Simulation summary

[r²SCAN+rVV10 with HSE06 band edges] P63/mmc La(0001) on P63/mmc SrIn2P2(0001) (remark: this method failed a lab check: a barrier's change between two metals on one substrate): electron barrier = 0.638 eV, hole barrier = 0.364 eV
[r²SCAN+rVV10] Na(100) on TiIr3(100): work of separation = 1.89 J/m², shortest distance across = 2.85 Å, contact potential = -2.45 eV
[r2SCAN meta-GGA] W/AlGaSb2(110) interface: interface energy = 1.55 J/m²
[r²SCAN+rVV10] MoB2(10-14) on Bi2Te3(0001) (remark: this method failed a lab check: work of separation): work of separation = 0.777 J/m²
[r²SCAN+rVV10 with HSE06 band edges] R-3m KYS2(10-14) on Pm-3m BaSnO3(100): valence offset (film less substrate) = 1.82 eV, conduction offset (film less substrate) = 2.49 eV
[HSE06 with r²SCAN's spin-orbit shift] WSSe on BiOBr: calculated lower sheet's gap = 3.08 eV, calculated upper sheet's gap = 1.90 eV
[r2SCAN meta-GGA] Y3Rh2Cu (#164): volume = 20.2 Å³ per atom
[r2SCAN meta-GGA] TaSiAs (#129): density = 9.78 g/cm³, energy above competing phases = -50 meV/atom, cohesive energy = 5.68 eV/atom, states at Fermi level = 0.24 per eV per atom
[r²SCAN+rVV10 with HSE06 band edges] SrF2(110)/BaSrTi2O6(100) [perovskite (110)]: valence offset (film less substrate) = -3.01 eV, conduction offset (film less substrate) = 2.75 eV
[r²SCAN+rVV10] alpha-CsSO2F (Pnma): density = 3.56 g/cm³, energy above competing phases = 55 meV/atom, cohesive energy = 4.05 eV/atom
[r²SCAN+rVV10 with HSE06 band edges] Immm Nb3B4(001) on F-43m GaP(110) (remark: this method failed a lab check: a barrier's change between two metals on one substrate): electron barrier = 1.58 eV, hole barrier = 0.634 eV
[HSE06 hybrid DFT] orthorhombic ZnSiN2: calculated least direct gap = 5.16 eV